First-principles data

## half-Heusler ErPdBi
PBE+D3 results
bulk modulus: 90 GPa